DFT results

Crystal  Case  Theory  Remark  Intrinsic coercive field for forward switching, from the steepest slope of the energy path [MV/cm]  Ec (intrinsic, max. path slope, backward) [MV/cm]
wurtzite AlN with Mg on 8.33% of the cation sites and Ti on 8.33% of the cation sites  (0001) film at -1% biaxial strain, one quasi-random Al40Mg4Ti4N48 cell, uniform polarization reversal through the layered hexagonal structure  PBEsol  the same calculation in r2SCAN+rVV10 missed its lab check; real films switch at far lower fields  32.0  30.7
vacancy-compensated La-doped Pca2₁ Hf0.75Zr0.25O2, La on 6.25% of cation sites and vacancies on 1.56% of O sites  fully relaxed, one Hf23Zr7La2O63 SQS, uniform switching through the tetragonal P4_2/nmc structure  LDA  the same calculation in r2SCAN+rVV10 missed its lab check; the tetragonal structure is distorted; real films switch at far lower fields  18.7  10.0
calcium- and titanium-codoped wurtzite AlN, with 16.7% and 16.7% of cation sites occupied, respectively  (0001) epitaxial film, biaxial strain of -1%, alloy modelled by one Al32Ca8Ti8N48 SQS, spatially uniform P reversal passing through hexagonal BN-like layers  r2SCAN  the same calculation in r2SCAN+rVV10 missed its lab check; real films switch at far lower fields  35.7  34.5
wurtzite AlN:Hf with 6.25% cation-site substitution and 2.08% of cation sites vacant for charge compensation  (0001) epitaxial film, biaxial strain of -3%, alloy modelled by one Al44Hf3N48 SQS, spatially uniform P reversal passing through hexagonal BN-like layers  LDA  the same calculation in r2SCAN+rVV10 missed its lab check; real films switch at far lower fields  43.0  43.0
Pca2₁ Hf0.5Zr0.5O2:N (3.12% anion-site substitution, 1.56% of O sites vacant for charge compensation)  biaxially strained (+2%) (111) film, single Hf16Zr16O61N2 SQS, coherent polarization reversal, O-crossing path through Pbcm (cation planes traversed)  r2SCAN+rVV10  this method missed its lab check; real films switch at far lower fields  17.7  16.9
vacancy-compensated Lu-doped Pca2₁ Hf0.5Zr0.5O2, Lu on 6.25% of cation sites and vacancies on 1.56% of O sites  (111)-oriented film at 0% epitaxial strain, biaxial, one Hf15Zr15Lu2O63 special quasirandom structure, uniform switching in which polar layers become spacers and vice versa  r2SCAN  the same calculation in r2SCAN+rVV10 missed its lab check; real films switch at far lower fields  11.0  9.7
wurtzite AlN with Ca on 16.7% of the cation sites and Hf on 16.7% of the cation sites  (0001) film at +2% biaxial strain, one quasi-random Al32Ca8Hf8N48 cell, uniform polarization reversal through the layered hexagonal structure  LDA  the same calculation in r2SCAN+rVV10 missed its lab check; real films switch at far lower fields  17.5  17.3
La,Sc-codoped polar orthorhombic (Pca2_1) ZrO2 with La on 6.25% and Sc on 6.25% of the cation sites and compensating vacancies on 3.12% of the O sites  zero external stress, one special quasi-random Zr28La2Sc2O62 cell, domain-wall-free switching with interchange of the spacer and polar layers  PBEsol  the same calculation in r2SCAN+rVV10 missed its lab check; a more distorted form of the stress-free polar phase is lower; includes an atom's hop to another site; real films switch at far lower fields  7.0  5.1
wurtzite AlN with Mg on 8.33% of the cation sites and Hf on 8.33% of the cation sites  (0001) film at +1% biaxial strain, one quasi-random Al40Mg4Hf4N48 cell, uniform polarization reversal through the layered hexagonal structure  r2SCAN  the same calculation in r2SCAN+rVV10 missed its lab check; real films switch at far lower fields  25.6  25.0
vacancy-compensated Sc-doped Pca2₁ HfO2, Sc on 6.25% of cation sites and vacancies on 1.56% of O sites  biaxially strained (-3%) (111) film, single Hf30Sc2O63 SQS, coherent polarization reversal, O-crossing path through Pbcm (cation planes traversed)  LDA  the same calculation in r2SCAN+rVV10 missed its lab check; real films switch at far lower fields  18.3  19.6
vacancy-compensated Y-doped Pca2₁ HfO2, Y on 6.25% of cation sites and vacancies on 1.56% of O sites  biaxially strained (0%) (111) film, single Hf30Y2O63 SQS, coherent polarization reversal, O-crossing path through Pbcm (cation planes traversed)  r2SCAN  the same calculation in r2SCAN+rVV10 missed its lab check; real films switch at far lower fields  19.6  19.1
beryllium- and silicon-codoped wurtzite AlN, with 25% and 25% of cation sites occupied, respectively  σ = 0, Al24Be12Si12N48 SQS (one configuration), homogeneous P reversal, wurtzite → h-BN-like → inverted wurtzite  r2SCAN  the same calculation in r2SCAN+rVV10 missed its lab check; real films switch at far lower fields  41.7  41.4
polar orthorhombic (Pca21) HfO2 with N on 1.56% of the anion sites and H on 1.56% of the anion sites  zero stress, Hf32O62NH supercell, homogeneous switching via Pbcm with O atoms crossing the cation planes  LDA  the same calculation in r2SCAN+rVV10 missed its lab check; real films switch at far lower fields  20.4  20.3
wurtzite AlN with Ca on 16.7% of the cation sites and Zr on 16.7% of the cation sites  (0001) film at 0% biaxial strain, one quasi-random Al32Ca8Zr8N48 cell, uniform polarization reversal through the layered hexagonal structure  r2SCAN  the same calculation in r2SCAN+rVV10 missed its lab check; real films switch at far lower fields  27.7  27.6
Mg,Ta-codoped polar orthorhombic HfO2 (Pca2₁) with 6.25% Mg and 12.5% Ta on the cation sites  fully relaxed, one Hf26Ta4Mg2O64 SQS, uniform switching through the tetragonal P4_2/nmc structure  PBEsol  the same calculation in r2SCAN+rVV10 missed its lab check; the tetragonal structure is distorted; real films switch at far lower fields  14.6  13.5
magnesium- and tin-codoped wurtzite GaN, with 25% and 25% of cation sites occupied, respectively  σ = 0, Ga24Mg12Sn12N48 SQS (one configuration), homogeneous P reversal, wurtzite → h-BN-like → inverted wurtzite  r2SCAN+rVV10  this method missed its lab check; real films switch at far lower fields  27.8  26.5